DFT results

| Compound | Space group | Functional | RI (long-wavelength limit) | ε∞ | Refractive index n (λ = 589 nm) | Long-wavelength birefringence | Double refraction for 589 nm light | Direct optical absorption onset E_onset at 1 μm⁻¹ [eV] |
|---|---|---|---|---|---|---|---|---|
| monoclinic Na3Y2PuTe6 | C2/m | r2SCAN+rVV10 shifted to the HSE06 gap | 2.51 | 6.28 | 2.77 | 0.177 | 0.320 | 2.20 |
| monoclinic Tl4InBr7 | C2/m | r2SCAN+rVV10 shifted to the HSE06 gap | 2.13 | 4.52 | 2.23 | 0.063 | 0.078 | 3.09 |
| orthorhombic K2Ag2ZrSe4 | C222 | r2SCAN+rVV10 shifted to the HSE06 gap | 2.34 | 5.46 | 2.52 | 0.008 | 0.037 | 2.82 |
| LaRhSbO6 | P312 | r2SCAN shifted to the HSE06 gap | 2.24 | 5.00 | 2.62 | 0.232 | 0.897 | 1.81 |